ordered In0.75Ga1.25O3 [Ia-3d], Ag interstitial by a hydrogen-like model (on r2SCAN's band mass) (remark: a hydrogen-like estimate) → donor level below the CBM 0.01 eV
Nb2O2F3 [C2/c] by r2SCAN → enthalpy of formation -3.03 eV per atom
Zr8N7 [C2/m] by r2SCAN+rVV10 → rigidity modulus 137 GPa, E-modulus 345 GPa
TlI7 [P-1] by HSE06 → computed energy gap 1.59 eV
In2TeSe4 [I4/m], (110) facet by r2SCAN → surface energy γ 0.23 J m-2
β-lead monoxide [Pbcm], N substitutional on O by the study of a defect (r2SCAN+rVV10, along one configuration coordinate) → full width at half-maximum (FWHM) of the defect-related PL band at 300 K 0.38 eV, total Huang-Rhys (HR) factor of the defect centre 12.3
SnAg2BaS4 [I222], neutral vacant S site by r2SCAN → total magnetic moment change ΔM upon vacancy formation 0.00 μ_B
pseudobrookite-type ferrous dititanate by r2SCAN+U → net magnetization 0.00 μB/atom
Ga2BaI6 [P4_2/m] by r2SCAN+rVV10 → incompressibility 7 GPa
β-thorium orthosilicate, (011) facet by DD-RSH-CAM, as a correction to r2SCAN+rVV10 → DD-RSH-CAM ionization potential 9.17 eV, E_vac − E_CBM (DD-RSH-CAM) 0.47 eV
La2TlN [Cmcm], (111) surface by r2SCAN → E_vac − EF 3.19 eV
NiGeTeO6 [P-31c] by r2SCAN+U → enthalpy of formation -1.43 eV per atom
Fe3MnSi4 [R3], (10-11) facet by RPBE → RPBE E_ads(H2, molecular) -0.20 eV
AlScCO [R-3m] by r2SCAN+rVV10 → computed minimum direct band gap 1.47 eV
TiSnO4 [P-421m] by r2SCAN+U → rigidity modulus 108 GPa, E-modulus 277 GPa
Al9Ni2Rb [P6/mmm] by r2SCAN → volume per atom 17.8 Å³/atom